According to r²SCAN, ZnCd2MgS4 (space group R3m, no. 160) has a harmonic average of the effective mass of holes over crystal directions of 0.523 m_e.
According to GGA-PBEsol, ScHg2AgSe3S (space group Cm, no. 8) has a Voigt–Reuss–Hill shear modulus of 10.35 GPa, an isotropic Young's modulus in the Voigt–Reuss–Hill (VRH) scheme of 29.18 GPa, a Poisson's ratio from the Hill-averaged bulk and shear moduli of 0.410, an isotropic aggregate VP of 3.254 km s⁻¹ and a transverse wave speed cT in a polycrystalline solid of 1.273 km s⁻¹.
At the SevenNet-0 (machine-learned potential) level, NbTaGe (space group Fmmm, no. 69) (uniaxial [001] strain of +2%) shows a strain energy of 1.846 meV atom⁻¹ and a uniaxial stress σ (positive in tension) of 1.658 GPa.
According to GGA-PBEsol, PtAu3 (space group P-6m2) has a resistivity ρ at 300 K of 4 μΩ cm.
According to PET-OMAD-S+D3(BJ) (machine-learned potential), In2AlGaSe6 (space group P1) (at 2 GPa) has a volume of 24 A^3/atom.
At the r²SCAN level, CaCl4 (space group P-1) shows a calculated energy band gap of 2.9 eV.
According to GGA-PBEsol, MnTaRb2F6 (space group Fm-3m, no. 225) (remark: doubtful: a reported test of magnetic order or of stability may not show what is said of it) has a net magnetization of 0.2 Bohr magnetons per atom.
According to HSE, AuTiZr2N (space group P4/mmm, no. 123) (constrained to the Zr2VAuN lattice) has a net magnetization of 0.3 Bohr magnetons per atom.
According to r²SCAN, Al2MgSe4 (space group I-42m, no. 121) has a formation enthalpy of -1.2 eV/atom.
At the MACE-MPA-0 (machine-learned potential) level, CuAu-ordered GaInP2 shows a volume of 24 A^3/atom.
At the PET-MAD-S 1.6 (machine-learned potential) level, K4Be4AsP3 (space group Imm2) shows a formation enthalpy of -0.6 eV/atom.
According to HSE, Nb3Ti3C4Si2 (space group P3m1, no. 156) has a DOS near EF (about ±0.4 eV) of 0.303 states/eV per atom.
According to GGA-PBEsol, AgYOS (space group R-3m, no. 166) has a volume of 17 A^3/atom.
At the DFT-LDA level, CsKPdCl4 (space group Pmmm) shows a θD from elastic constants of 191.2 K.
At the HISS level, Pd2Mo (space group Cmcm, no. 63) shows a calculated energy band gap of 0.0 eV.
According to PET-OMAD-S (machine-learned potential), MgCd2PbSSe3 (space group Pm) has a formation enthalpy of -0.7 eV/atom.